Computed values

Q: What does rev-vdW-DF2 give for dissociation of adsorbed H2O2 into 2 OH* on Mo(110) precovered with 2.3 EtCp nm⁻² (1.75 nm² of surface per periodic cell) (remark: this method missed its lab check on clean surfaces' barriers; no saddle, as the path falls straight to the products; the top lies below the separated reactants or products)?
A: The maximum of the proposed path's energy profile (separately adsorbed products set to zero) is 5.27 eV.